First-principles data

| formula | case | functional | remark | reaction energy for filling the oxygen vacancy with ½Cl₂ (charge state 0 → +1, Fermi level at the CBM, negative if favorable) [eV] | reaction energy for filling the oxygen vacancy with ½Cl₂ (charge state +2 → +1, Fermi level at the CBM, negative if favorable) [eV] |
|---|---|---|---|---|---|
| substitutional Cl at the O site in a-InGaZnO with In:Ga:Zn = 2:3:1 | O site, d(Ga–O) = 1.84, 1.85 Å and d(In–O) = 2.16 Å in the defect-free cell | DD-PBE0 | a learned potential made the glass; not checked against measurements; one site in one model | -1.50 | -2.76 |